First-principles data

r2SCAN+SOC predicts that Cs4TlI3Cl2 [P1] has an energy of mixing from Cs4TlCl5 and Cs4TlI5 in the I4 structure of 14.20 meV/atom.